Computed values

non-crystalline In-Zn oxide of metal composition In:Zn = 1:3, O atom (bonded to 1 In and 3 Zn; 3.55 Å from the defect) at an O vacancy with one H 2.5 Å away (charge -1; as H on metal; the missing O was bonded to 1 In and 3 Zn; the metals nearest to the vacant site are Zn at 1.5 Å, Zn at 1.7 Å, In at 2.1 Å, Zn at 2.1 Å and Zn at 3.1 Å) | LAK on r²SCAN geometries (remark: such values missed their lab check; a learned potential made the glass; it may ionize in a larger cell; metals trap two of the electrons, and in HSE06 such forms are almost never as stable as charge +1) | ¹⁷O quadrupole coupling constant (C_Q) 3.32 MHz
non-crystalline Ga-Zn oxide of metal composition Ga:Zn = 5:1, O atom (bonded to 3 Ga and 1 Zn; to 2 Ga and 1 Zn without the defect; 2.42 Å from the defect) at an O vacancy holding one H (charge -1; as H on metal; the missing O was bonded to 2 Ga and 1 Zn; nearest metals Ga at 1.6 Å, Ga at 1.6 Å, Zn at 2.3 Å, Ga at 2.9 Å and Ga at 3.1 Å) | HSE06 on r²SCAN geometries (remark: such values missed their lab check; a learned potential made the glass; metals trap two of the electrons) | ¹⁷O quadrupole coupling constant (C_Q) 3.86 MHz
non-crystalline InGaZnO4, O atom (bonded to 2 In and 1 Zn; 3.34 Å from the defect) at an O vacancy holding two H (charge 0; as one H on metal and a hydroxyl; the missing O was bonded to 3 In; nearest metals In at 2.0 Å, In at 2.2 Å, In at 2.3 Å, Zn at 3.0 Å and In at 3.2 Å) | HSE06 on r²SCAN geometries (remark: such values missed their lab check; a learned potential made the glass; includes a lasting rearrangement of the glass) | ¹⁷O quadrupole coupling constant (C_Q) 3.20 MHz
amorphous 2:3:1 indium-gallium-zinc oxide, O atom (bonded to 2 In and 1 Ga; 3.84 Å from the defect) at interstitial H (charge -1; as H on metal; nearest metals In at 1.7 Å, In at 3.0 Å, Ga at 3.1 Å, Ga at 3.3 Å and Ga at 3.6 Å) | HSE06 on r²SCAN geometries (remark: such values missed their lab check; a learned potential made the glass; usually not the lowest form at this charge) | ¹⁷O quadrupole coupling constant (C_Q) 5.03 MHz
amorphous In-Ga-Zn oxide (In:Ga:Zn = 2:1:3), O atom (bonded to 1 In, 1 Ga and 1 Zn; 2.87 Å from the defect) at an O vacancy holding one H (charge +1; as H on metal; the missing O was bonded to 1 Ga and 2 Zn; nearest metals Ga at 1.8 Å, Zn at 1.9 Å, Zn at 2.1 Å, Zn at 2.9 Å and Ga at 3.3 Å) | LAK on r²SCAN geometries (remark: such values missed their lab check; a learned potential made the glass) | ¹⁷O quadrupole coupling constant (C_Q) 3.81 MHz
amorphous 3:1:1 indium-gallium-zinc oxide, O atom (bonded to 3 In and 1 Zn; 2.95 Å from the defect) at interstitial H (charge -1; as a hydroxyl; nearest metals Zn at 2.5 Å, Ga at 2.7 Å, In at 2.7 Å, Zn at 2.7 Å and In at 2.9 Å) | HSE06 on r²SCAN geometries (remark: such values missed their lab check; a learned potential made the glass; it may ionize in a larger cell; metals trap two of the electrons, and in HSE06 such forms are almost never as stable as charge +1) | ¹⁷O quadrupole coupling constant (C_Q) -2.29 MHz
non-crystalline In-Ga oxide of metal composition In:Ga = 3:1, O atom (bonded to 4 In; 2.86 Å from the defect) at interstitial H (charge +1; as a hydroxyl; nearest metals In at 2.5 Å, In at 2.7 Å, In at 2.9 Å, In at 3.2 Å and In at 3.3 Å) | LAK on r²SCAN geometries (remark: such values missed their lab check; a learned potential made the glass) | ¹⁷O quadrupole coupling constant (C_Q) -1.65 MHz
amorphous 3:1:2 indium-gallium-zinc oxide, O atom (bonded to 3 In and 1 Zn; 2.92 Å from the defect) at an O vacancy holding two H (charge 0; as two H on metals; the missing O was bonded to 4 In; nearest metals In at 2.1 Å, In at 2.2 Å, In at 2.5 Å, In at 2.5 Å and Ga at 3.6 Å) | DFT (r2SCAN) (remark: such values missed their lab check; a learned potential made the glass; the sign means little, as η is near 1) | ¹⁷O quadrupole coupling constant (C_Q) -2.70 MHz | asymmetry parameter of the nuclear quadrupole interaction 0.98
non-crystalline In-Zn oxide of metal composition In:Zn = 1:2, O atom (bonded to 1 In and 3 Zn; 2.90 Å from the defect) at an O vacancy holding one H (charge -1; as H on metal; the missing O was bonded to 3 In and 2 Zn; nearest metals In at 1.8 Å, Zn at 2.1 Å, In at 2.3 Å, In at 2.8 Å and Zn at 2.9 Å) | HSE06 on r²SCAN geometries (remark: such values missed their lab check; a learned potential made the glass; it may ionize in a larger cell; metals trap two of the electrons, and in HSE06 such forms are almost never as stable as charge +1) | ¹⁷O quadrupole coupling constant (C_Q) -3.29 MHz
non-crystalline In-Ga oxide of metal composition In:Ga = 1:2, O atom (bonded to 3 In and 1 Ga; to 2 In and 1 Ga without the defect; 2.49 Å from the defect) at interstitial H (charge -1; as H on metal; nearest metals Ga at 1.7 Å, In at 2.1 Å, Ga at 2.5 Å, Ga at 3.1 Å and Ga at 3.4 Å) | DFT (r2SCAN) (remark: such values missed their lab check; a learned potential made the glass; usually not the lowest form at this charge) | ¹⁷O quadrupole coupling constant (C_Q) -0.75 MHz | asymmetry parameter of the nuclear quadrupole interaction 0.72
non-crystalline In-Ga oxide of metal composition In:Ga = 1:1, O atom (bonded to 2 In and 1 Ga; 3.00 Å from the defect) at an O vacancy with one H 3.0 Å away (charge +1; as H on metal; the missing O was bonded to 2 In and 2 Ga; the metals nearest to the vacant site are In at 2.2 Å, Ga at 2.4 Å, Ga at 2.4 Å, In at 2.8 Å and Ga at 3.4 Å) | LAK on r²SCAN geometries (remark: such values missed their lab check; a learned potential made the glass) | ¹⁷O quadrupole coupling constant (C_Q) 5.58 MHz
non-crystalline In-Zn oxide of metal composition In:Zn = 5:1, O atom (bonded to 3 In; 2.91 Å from the defect) at an O vacancy with one H 4.1 Å away (charge +1; as H on metal; the missing O was bonded to 4 In; the metals nearest to the vacant site are In at 2.2 Å, In at 2.3 Å, In at 2.5 Å, In at 2.7 Å and Zn at 2.9 Å) | HSE06 on r²SCAN geometries (remark: such values missed their lab check; a learned potential made the glass) | ¹⁷O quadrupole coupling constant (C_Q) 6.47 MHz
amorphous 4:1:1 indium-gallium-zinc oxide, O atom (bonded to 2 In, 1 Ga and 1 Zn; 2.48 Å from the defect) at interstitial H (charge -1; as H on metal; nearest metals In at 1.8 Å, Zn at 2.0 Å, In at 2.6 Å, Ga at 3.0 Å and Ga at 3.2 Å) | DFT (r2SCAN) (remark: such values missed their lab check; a learned potential made the glass; usually not the lowest form at this charge) | ¹⁷O quadrupole coupling constant (C_Q) -3.15 MHz | asymmetry parameter of the nuclear quadrupole interaction 0.81
amorphous In-Ga-Zn oxide (In:Ga:Zn = 5:1:6), O atom (bonded to 4 Zn at 1.90 to 2.05 Å), defect-free, quenched sample 6 | HSE06 on r²SCAN geometries (remark: such values missed their lab check; a learned potential made the glass; the sign means little, as η is near 1) | ¹⁷O quadrupole coupling constant (C_Q) 3.14 MHz
non-crystalline In-Zn oxide of metal composition In:Zn = 1:5, O atom (bonded to 4 Zn at 1.93 to 2.00 Å), defect-free, quenched sample 5 | DFT (r2SCAN) (remark: such values missed their lab check; a learned potential made the glass) | ¹⁷O quadrupole coupling constant (C_Q) -1.75 MHz | asymmetry parameter of the nuclear quadrupole interaction 0.49
non-crystalline Ga-Zn oxide of metal composition Ga:Zn = 1:5, O atom (of a hydroxyl; neighbours Zn at 2.02 Å (which has 4 O), Zn at 2.10 Å (4 O), Zn at 2.10 Å (4 O); H at 0.968 Å; 0.97 Å from the defect) at an O vacancy holding two H (charge +2; as one H on metal and a hydroxyl; the missing O was bonded to 1 Ga and 3 Zn; nearest metals Ga at 1.8 Å, Zn at 1.9 Å, Zn at 2.5 Å, Ga at 3.2 Å and Zn at 3.2 Å) | LAK on r²SCAN geometries (remark: such values missed their lab check; a learned potential made the glass) | ¹⁷O quadrupole coupling constant (C_Q) -7.08 MHz | asymmetry parameter of the nuclear quadrupole interaction 0.37